First-principles data

berlinite aluminium phosphate | PBE | computed band gap 5.61 eV; vs expt.: AlPO4 (phase not stated): optical gap = 8.1 eV
rhombohedral ordered Hg₀.₅Zn₀.₅S₀.₅Se₀.₅ (R3m, rhombohedral) | PBEsol0 | computed band gap 1.18 eV